DFT results

With harmonic transition-state theory on r2SCAN+rVV10//rev-vdW-DF2, we obtain for surface decomposition of SiClI$_{2}$* to SiClI* + I* on the Si termination of Mo$_{5}$Si$_{3}$(110) (remark: the same calculation in rev-vdW-DF2 missed its lab check on barriers; further bonds break past the saddle) a log10 of the forward rate constant in s⁻¹ (200 °C) of 10.8, a log10 of the forward rate constant in s⁻¹ (300 °C) of 11.1, a log10 of the forward rate constant in s⁻¹ (400 °C) of 11.4 and a log10 of the backward rate constant in s⁻¹ (300 °C, per site at unit coverages) of 0.7.